DFT results

GaSb(110) grown on Si3Ge(112) [diamond structure (110)] | r2SCAN+rVV10 | work per unit area to separate the interface into two free surfaces: 1.55 J m⁻² | d_min (film–substrate): 2.37 angstrom | interfacial dipole: -0.47 eV
Ti5Si3(0001)/Si0.5Ge0.5(111) interface with Se substituted for Ge or Si, 1.88×10¹⁴ cm⁻² | DFT (r2SCAN) (remark: another sort of site lies lower; the contact is strongly strained; a lone dopant may differ; an idealized interface; this method failed its lab check) | impurity segregation energy (interface minus bulk Si0.5Ge0.5): -2.50 eV | impurity segregation energy (interface minus bulk Ti5Si3): -0.71 eV | energy of partitioning from Si0.5Ge0.5 into Ti5Si3: -1.79 eV
Y3Ge5(001) grown on BaZrO3(100) | r2SCAN+rVV10 (remark: this method failed a lab check: work of separation) | work per unit area to separate the interface into two free surfaces: 1.24 J m⁻²
monolayer Bi2Se3 on TiN(110) | r2SCAN+rVV10 (remark: the sheet didn't stay whole) | unrelaxed work of separation W_sep: 2.665 J m⁻² | interlayer distance: 2.255 angstrom | contact work function: 3.077 eV | vacuum-level shift ΔE_vac upon sheet adsorption: 1.859 eV
Pmmn Cu3Ge(001) on R-3m KNdS2(0001) | r2SCAN+rVV10 with HSE06 band edges (remark: this method failed a lab check: a barrier's change between two metals on one substrate; 4f levels left out) | barrier height ΦBn: 2.78 eV | barrier height ΦBp: 0.29 eV
ferroelectric orthorhombic HfO2(100) grown on Mo(100) | r2SCAN+rVV10 (remark: this method missed its lab check) | high-frequency relative permittivity ε∞ of the film normal to the interface: 4.63
Ca-terminated CaSnO3(010) covered by Ru(0001) | r2SCAN+rVV10 | interfacial distance: 2.37 angstrom
rhombohedral Ga2O3(0001) grown on RuAl(111), which rearranged | r2SCAN+rVV10 (remark: this method missed its lab check) | bulk-crystal DC dielectric constant of the film material in the thickness direction: 17.9 | bulk high-frequency dielectric constant of the film material along the film normal: 3.95
CuS2(100) grown on Sr2Sn(001) | r2SCAN+rVV10 (remark: this method failed a lab check: work of separation) | work per unit area to separate the interface into two free surfaces: 1.71 J m⁻²
ZnCN2(110) on La2SiO5(100) | r2SCAN+rVV10 with HSE06 band edges | valence band lineup (ZnCN2 measured from La2SiO5): 0.50 eV | conduction band lineup (ZnCN2 measured from La2SiO5): -0.82 eV
MgCu2(110) grown on AgGaTe2(101) | r2SCAN+rVV10 | d_min (film–substrate): 2.50 angstrom | interfacial dipole: -0.26 eV
WSe2(0001) on Ag2ZnSnS4(001) | r2SCAN+rVV10 with HSE06 band edges | valence band lineup (WSe2 measured from Ag2ZnSnS4): 0.15 eV | conduction band lineup (WSe2 measured from Ag2ZnSnS4): 0.24 eV
NiAl(110)/LaOF(101) Schottky contact | r2SCAN+rVV10 with HSE06 band edges (remark: this method failed a lab check: a barrier's change between two metals on one substrate) | barrier height ΦBn: 2.99 eV | barrier height ΦBp: 3.40 eV
MoP(0001)/BaNiO3(10-10) Schottky contact | r2SCAN+rVV10 with HSE06 band edges (remark: this method failed a lab check: a barrier's change between two metals on one substrate) | barrier height ΦBn: 0.43 eV | barrier height ΦBp: 2.77 eV
V3Sn deposited on SiGe(110) | r2SCAN with HSE06 band edges (remark: this method failed its lab check) | barrier height ΦBn: 0.48 eV | barrier height ΦBp: 0.56 eV
Pt(111) on BaF2(110) (fluorite structure) | r2SCAN+rVV10 (remark: this method failed a lab check: a work of adhesion's change between two substrates) | reversible work per unit area to separate the interface into two free surfaces: 0.48 J m⁻² | W_adh (upper limit 2 × metal surface energy): 0.48 J m⁻² | equilibrium contact angle: 140 degrees
Cu2SnS3(010) grown on SrO(100) | r2SCAN+rVV10 | work per unit area to separate the interface into two free surfaces: 0.86 J m⁻² | d_min (film–substrate): 2.00 angstrom | interfacial dipole: 1.82 eV
AcH2(111)/hexagonal CdSe(10-10) Schottky contact | r2SCAN+rVV10 with HSE06 band edges (remark: this method failed a lab check: a barrier's change between two metals on one substrate) | barrier height ΦBn: -0.31 eV | barrier height ΦBp: 1.77 eV
a-Hf0.8Dy0.2O1.9 in contact with 4H-SiC | DFT (r2SCAN) (remark: a learned potential made the glass) | insulator density: 8.800 g/cm3 | optical dielectric constant of the insulator: 3.979
In in place of Si at the interface of Ti5Si3(10-11) on Si(001), 1.69×10¹⁴ per cm² | hybrid DFT (HSE06) (remark: another sort of site lies lower; the contact is strongly strained; an idealized interface; the same calculation in r2SCAN failed its lab check) | total energy with the impurity replacing Si in the interior of Si minus that with it at the main interface site: 1.54 eV | E(Si site, 3rd atomic layer of Si) − E(main interface site): 0.00 eV | E(Si site, bulk Ti5Si3) − E(main interface site): 2.56 eV
Ge_Si at the C49-TiSi2(010)/Si(001) interface, 0.84×10¹⁴ cm⁻² | DFT (r2SCAN) (remark: the contact is strongly strained; an idealized interface; this method failed its lab check) | segregation energy relative to bulk silicon: -0.15 eV | segregation energy referenced to the C49-TiSi2 interior (negative favours the interface): -0.50 eV
R-3m YOF(0001) on P4/mmm TiAl(001) | r2SCAN+rVV10 (remark: this method missed its lab check) | bulk-crystal DC dielectric constant of the film material in the thickness direction: 11.3 | bulk high-frequency dielectric constant of the film material along the film normal: 3.11
NiSi on Si(111), with segregated As | DFT (r2SCAN) | γ_int: 1.10 J m⁻²
TaNi2 deposited on 4H-SiC(0001) | r2SCAN with HSE06 band edges (remark: this method failed its lab check) | barrier height ΦBn: 1.57 eV | barrier height ΦBp: 1.57 eV